{"formula": "titanium tantalum carbide TiTaC2", "sg": "P4/mmm", "case": "on the lattice of VTaC2", "xc": "DFT (PBEsol)", "avg. NN distance r_NN [Å]": 2.149, "mean Ti-site bond distance (CN = 6) [Å]": 2.154}
{"formula": "OsRh3B8", "sg": "Amm2", "case": "-2.4% biaxial strain in the (001) plane, other dimensions held", "xc": "DFT-LDA", "avg. NN distance r_NN [Å]": 1.867, "minimum first-shell coordination distance d_min of Os [Å]": 2.121, "longest center-to-vertex distance in the Os coordination polyhedron [Å]": 2.213}
{"formula": "BaGa2H2", "sg": "P-3m1", "xc": "DFT (PBEsol)", "remark": "doubtful", "avg. NN distance r_NN [Å]": 1.879}
{"formula": "ordered InP0.5As0.5", "sg": "Pmn2_1", "case": "+1.5% shear strain between [010] and [001]", "xc": "r2SCAN meta-GGA", "avg. NN distance r_NN [Å]": 2.579, "minimum first-shell coordination distance d_min of In [Å]": 2.555, "longest center-to-vertex distance in the In coordination polyhedron [Å]": 2.643}
{"formula": "1T-tin(IV) selenide", "sg": "P-3m1", "case": "-2.25% uniaxial strain along [0001], other dimensions held", "xc": "PBE+D3(BJ)", "avg. NN distance r_NN [Å]": 2.728, "minimum first-shell coordination distance d_min of Se [Å]": 2.728, "longest center-to-vertex distance in the Se coordination polyhedron [Å]": 2.728}
{"formula": "Li3GeC2", "sg": "Imm2", "case": "on the lattice of Li3SnC2", "xc": "DFT (PBE)", "avg. NN distance r_NN [Å]": 1.930, "average distance from the Ge site to the atoms in its nearest-neighbour shell [Å]": 1.777}
{"formula": "Ti-Os compound TiOs", "sg": "Pm-3m", "case": "on the lattice of HfOs", "xc": "DFT (PBE)", "avg. NN distance r_NN [Å]": 2.818, "mean Ti-site bond distance (CN = 8) [Å]": 2.818}
{"formula": "Hg4TeSeS2", "sg": "Fmm2", "case": "on the lattice of In4TeSeS2", "xc": "DFT (PBEsol)", "avg. NN distance r_NN [Å]": 2.664, "average distance from the Hg site to the atoms in its nearest-neighbour shell [Å]": 3.110}
{"formula": "TaSiC2", "sg": "P3m1", "case": "+3% biaxial strain in the (0001) plane, other dimensions held", "xc": "DFT (PBEsol)", "avg. NN distance r_NN [Å]": 1.991, "minimum first-shell coordination distance d_min of C [Å]": 1.898, "longest center-to-vertex distance in the C coordination polyhedron [Å]": 2.147}
{"formula": "Zr5C2N3", "sg": "C2/m", "case": "+1.8% shear strain between [010] and [100]", "xc": "DFT (PBE)", "avg. NN distance r_NN [Å]": 2.289, "minimum first-shell coordination distance d_min of N [Å]": 2.288, "longest center-to-vertex distance in the N coordination polyhedron [Å]": 2.370}
{"formula": "Sn3MgO4", "case": "sheet", "xc": "DFT (PBEsol)", "avg. NN distance r_NN [Å]": 2.090, "vertical distance between the top and bottom atoms [Å]": 2.368, "longest center-to-vertex distance in the Sn coordination polyhedron [Å]": 2.244}
{"formula": "GeSc2Te4", "case": "isolated sheet", "xc": "DFT (PBEsol)", "avg. NN distance r_NN [Å]": 2.866, "vertical distance between the top and bottom atoms [Å]": 10.28, "lattice constant a [Å]": 4.109, "mean Sc-site bond distance (CN = 6) [Å]": 2.927}
{"formula": "Ru-Ti-Al compound Ru2TiAl3", "sg": "Pmmm", "case": "on the lattice of Ru2CoAl3", "xc": "DFT (PBE)", "avg. NN distance r_NN [Å]": 2.502, "mean Ti-site bond distance (CN = 8) [Å]": 2.609}
{"formula": "Cd2Zn2S3Se", "sg": "P3m1", "case": "+3% biaxial strain in the (0001) plane, other dimensions held", "xc": "DFT (PBEsol)", "avg. NN distance r_NN [Å]": 2.464, "minimum first-shell coordination distance d_min of Zn [Å]": 2.339, "longest center-to-vertex distance in the Zn coordination polyhedron [Å]": 2.503}
{"formula": "Al2Ga4P3As3", "sg": "P3m1", "case": "on the lattice of In4Al2P3As3", "xc": "DFT (PBE)", "avg. NN distance r_NN [Å]": 2.542, "mean Ga-site bond distance (CN = 4) [Å]": 2.567}
{"formula": "Mn3Co2Ni7", "sg": "P2/m", "case": "+1.6% biaxial strain in the (001) plane, other dimensions held", "xc": "DFT (PBEsol)", "avg. NN distance r_NN [Å]": 2.469, "minimum first-shell coordination distance d_min of Mn [Å]": 2.463, "longest center-to-vertex distance in the Mn coordination polyhedron [Å]": 2.529}
{"formula": "lead titanium zirconium oxide Pb2TiZrO6", "sg": "Fm-3m", "case": "on the lattice of Pb2HfZrO6", "xc": "r2SCAN meta-GGA", "avg. NN distance r_NN [Å]": 2.208, "mean Ti-site bond distance (CN = 6) [Å]": 2.011}
{"formula": "Ta4C3N", "sg": "Fmm2", "case": "+3.38% shear strain between [100] and [010]", "xc": "DFT (PBEsol)", "avg. NN distance r_NN [Å]": 2.205, "minimum first-shell coordination distance d_min of N [Å]": 2.206, "longest center-to-vertex distance in the N coordination polyhedron [Å]": 2.273}
{"formula": "hafnium tungsten oxide HfWO5", "sg": "Amm2", "case": "on the lattice of TiWO5", "xc": "DFT (PBEsol)", "avg. NN distance r_NN [Å]": 1.883, "mean Hf-site bond distance (CN = 5) [Å]": 1.960}
{"formula": "chalcopyrite cadmium silicon phosphide", "case": "on the lattice of CdGeP2", "xc": "r2SCAN meta-GGA", "avg. NN distance r_NN [Å]": 2.375, "mean Si-site bond distance (CN = 4) [Å]": 2.294}
{"formula": "antimony sulfide (Sb2S3)", "case": "isolated sheet, -1% biaxial strain in its plane", "xc": "DFT (PBE)", "avg. NN distance r_NN [Å]": 2.497, "vertical distance between the top and bottom atoms [Å]": 6.848, "minimum first-shell coordination distance d_min of Sb [Å]": 2.469, "longest center-to-vertex distance in the Sb coordination polyhedron [Å]": 2.857}
{"formula": "CdGeSe2", "sg": "I4/mcm", "case": "on the lattice of CdGeS2", "xc": "rev-vdW-DF2", "avg. NN distance r_NN [Å]": 2.582, "mean Se-site bond distance (CN = 2) [Å]": 2.465}
{"formula": "Pd-Cu-Sn-Bi compound PdCuSnBi", "sg": "Pmm2", "case": "on the lattice of AuCuSnBi", "xc": "DFT (PBE)", "avg. NN distance r_NN [Å]": 2.766, "mean Pd-site bond distance (CN = 8) [Å]": 2.853}
{"formula": "Sr3HfSnO7", "sg": "I4mm", "case": "+2.25% biaxial strain in the (001) plane, other dimensions held", "xc": "DFT (PBEsol)", "avg. NN distance r_NN [Å]": 2.186, "minimum first-shell coordination distance d_min of Sr [Å]": 2.399, "longest center-to-vertex distance in the Sr coordination polyhedron [Å]": 2.952}